- a-W-N (20 at.% N, balance W): r2SCAN (remark: a learned potential made the glass) harmonic specific heat at 500 K 0.158 J/g·K, harmonic specific heat at 600 K 0.161 J/g·K
- a-Al2O3–SiO2–P2O5 (37.2 mol% Al2O3, 54 mol% SiO2, 8.8 mol% P2O5): r2SCAN+rVV10 (remark: a learned potential made the glass) harmonic specific heat at 500 K 0.985 J/g·K, harmonic specific heat at 600 K 1.05 J/g·K
- amorphous hafnium aluminum zirconium oxynitride (Al/(Hf+Al+Zr) = 0.29, Zr/(Hf+Al+Zr) = 0.22, N/(N+O) = 0.45): r2SCAN+rVV10 (remark: a learned potential made the glass) harmonic specific heat at 500 K 0.397 J/g·K, harmonic specific heat at 600 K 0.413 J/g·K
- amorphous Sb33As29S38: r2SCAN+rVV10 (remark: a learned potential made the glass) harmonic specific heat at 100 K 0.219 J/g·K, harmonic specific heat at 150 K 0.268 J/g·K, harmonic specific heat at 200 K 0.293 J/g·K, harmonic specific heat at 250 K 0.307 J/g·K, harmonic specific heat at room temperature 0.316 J/g·K, harmonic specific heat at 400 K 0.324 J/g·K